{"compound": "RbLiWO4", "space_group": "Cc", "method": "DFT (r2SCAN)", "V/N [A^3/atom]": 19.0}